Computed values

La2AlNiO6 (P4/mmm) (+1% biaxial strain in the (001) plane, other dimensions held) was studied in PBEsol, where its magnetization M equals 0.02 μ_B/atom.
spinel CdCr2S4 (Fd-3m) (spins ferromagnetic) was studied in LDA, where its magnetization M equals 0.86 μ_B/atom. In experiments on CdCr2S4 (spinel, Fd-3m), the saturation moment per atom is 0.793 μB (single crystal, 4.2 K, vapor transport grown).
Within LDA, a nanosheet of FeMnSSe (uniaxial strain of +2.4% in the sheet plane, transverse to the shortest primitive vector, no Poisson relaxation) (remark: doubtful) is found to have a magnetization M of 0.29 μ_B/atom.
Within rev-vdW-DF2, CdCl2-type NiI2 (R-3m, rhombohedral) is found to have a magnetization M of 0.00 μ_B/atom.
Within LDA, CuSc2S3Se (P-6m2, hexagonal) (uniaxial ε_[11-20] = +1.5%, ε⊥ = 0) is found to have a magnetization M of 0.00 μ_B/atom.
Within WC, RuSrO2S (P4/mmm, tetragonal) (remark: doubtful) is found to have a magnetization M of 0.12 μ_B/atom.
Within r2SCAN, MnCr2Na2O7 (P-421m, tetragonal) is found to have a magnetization M of 0.58 μ_B/atom.
CoMnSr2O6 (P4/mmm, tetragonal) ((110) biaxial strain, ε = -1%) was studied in PBE, where its magnetization M equals 0.54 μ_B/atom.
Within MS2, HgNdMgK (F-43m, cubic) is found to have a magnetization M of 1.10 μ_B/atom.
Fe9Sr4O17 (C2, monoclinic) was studied in r2SCAN, where its magnetization M equals 0.18 μ_B/atom.
MnNaAs (P4/nmm, tetragonal) (+2.25% shear deformation between [110] and [001]) was studied in PBE, where its magnetization M equals 0.00 μ_B/atom.
Within r2SCAN, B2 AlNi (Pm-3m, cubic) (using the NiMn cell parameters) is found to have a magnetization M of 0.00 μ_B/atom.
Na4CrPtF12 (R-3m) was studied in PBE, where its magnetization M equals 0.11 μ_B/atom.
Within r2SCAN, Co2OS (R-3m, rhombohedral) (ferromagnetic) is found to have a magnetization M of 0.80 μ_B/atom.
Within optB86b-vdW+U, Sb2Sr2CdFe2O8 (I4/mmm) is found to have a magnetization M of 0.49 μ_B/atom.
Within LDA, CdHgMn2 (Fm-3m, cubic) (under uniaxial strain of +1.2% in the [111] direction) is found to have a magnetization M of 0.00 μ_B/atom.
Within PBEsol, CdMnPI (P3m1, trigonal) (using the MnNiPI cell parameters) is found to have a magnetization M of 0.76 μ_B/atom.
PdIrSr2O6 (I4/m, tetragonal) (using the Sr2IrNiO6 cell parameters) was studied in optB88-vdW, where its magnetization M equals 0.17 μ_B/atom.
CuNd2O4 (I4/mmm, tetragonal) (uniaxial ε_[001] = +1.5%, ε⊥ = 0) was studied in LDA, where its magnetization M equals 0.80 μ_B/atom.
Within PBE+U, MoCrO5 (P4/n, tetragonal) is found to have a magnetization M of 0.29 μ_B/atom.
EuMg (Pm-3m, cubic) was studied in PBE, where its magnetization M equals 3.58 μ_B/atom.
Within PBEsol, RuCoGeSi (Pmm2, orthorhombic) (using the CoNiGeSi cell parameters) is found to have a magnetization M of 0.16 μ_B/atom.
Ba2LaRuO6 (C2/m) was studied in PBE0, where its magnetization M equals 0.30 μ_B/atom.
Within LDA, Ni3In (Pmmm, orthorhombic) is found to have a magnetization M of 0.00 μ_B/atom.